Simulation summary

We ran DFT (PBEsol) on CoGeSi (space group P21/m) (remark: without LO-TO splitting) and found that its ω<sub>max</sub>(Γ) is 421 cm-1.
When Tl<sub>2</sub>LiYI<sub>6</sub> (space group Fm-3m) is calculated with DFT (PBEsol) (remark: without LO-TO splitting), the ω<sub>max</sub>(Γ) is 251 cm-1.
We ran rVV10 on Sb<sub>2</sub>Se<sub>2</sub>Te (space group R3m) (-2% uniaxial strain parallel to [0001]) (remark: without LO-TO splitting) and found that its ω<sub>max</sub>(Γ) is 176 cm-1.
We ran SevenNet-0 (machine-learned potential) on InAsO<sub>4</sub> (space group I-4) (remark: without LO-TO splitting) and found that its ω<sub>max</sub>(Γ) is 832 cm-1.